Computed values

Compound; Space group; System; Theory; Remark; Result
S4 Ta1 Zr1; P-6m2; in the TaMoS4 lattice; PBE+D3(BJ); -; density of electronic states g(E) within roughly 0.2 eV on either side of the Fermi level 0.410 states/eV per atom
Bi1 Cu1 O1 Te1; P4/nmm; +0.5% equibiaxial strain in (001); DFT-PBE; -; "density of electronic states g(E) within roughly 0.2 eV on either side of the Fermi level 0.092 states/eV per atom; strain energy 0.290 meV atom⁻¹; mean in-plane stress σ_∥ (positive = tensile) 0.570 GPa"
C1 Pd1 Si1; F-43m; in the NiSiC lattice; DFT (LDA); -; "density of electronic states g(E) within roughly 0.2 eV on either side of the Fermi level 0.324 states/eV per atom; ⟨v_F⟩ 5.270 10⁵ m/s"
Bi1 Pd2 Zn1; Fm-3m; in the Pd2AgBi lattice; SCAN; -; "density of electronic states g(E) within roughly 0.2 eV on either side of the Fermi level 0.291 states/eV per atom; ⟨v_F⟩ 7.989 10⁵ m/s"
Au3Ag3Sn2; Pm; +3% shear strain between [001] and [010]; vdW-DF-C09; doubtful; density of electronic states g(E) within roughly 0.2 eV on either side of the Fermi level 0.300 states/eV per atom
beta-molybdenum digermanide; I4/mmm; -0.5% equibiaxial strain in (001); DFT (LDA); -; "density of electronic states g(E) within roughly 0.2 eV on either side of the Fermi level 0.284 states/eV per atom; ⟨v_F⟩ 3.987 10⁵ m/s"
Al4 N1 P1 Sb2; R3m; at 0.5 gigapascals; DFT-PBEsol; -; density of electronic states g(E) within roughly 0.2 eV on either side of the Fermi level 0.195 states/eV per atom
h-TiAl2; -; -; DFT-r2SCAN; -; density of electronic states g(E) within roughly 0.2 eV on either side of the Fermi level 0.391 states/eV per atom